DFT results

DFT (PBEsol) run on CsCrTe2 in R3m finished: elastic stiffness constant C33 = 68.49 GPa, elastic stiffness constant C44 = 21.60 GPa, largest local magnetic moment (spin contribution) = 3.077 μB, MCA energy (positive for easy-axis anisotropy) = 0.063 meV/atom, uniaxial magnetocrystalline anisotropy constant Ku (positive for easy axis) = 0.326 MJ/m³, orbital magnetic moment μL of the most magnetic species = 0.036 μB
AM05 run on Mn3FeV2Al2 in Fmmm (remark: doubtful) finished: magnetic moment per atom = 0.36 Bohr magnetons per atom
DFT (LDA) run on Fe5Pt4Co in P4/mmm (remark: doubtful: it includes the strain energy of another functional's geometry) finished: heat of formation = -0.05 eV/atom
hybrid DFT (HSE06) run on TiCo3Ni2 in Amm2, at the lattice parameters of FeCo3Ni2 finished: calculated band gap = 0.00 eV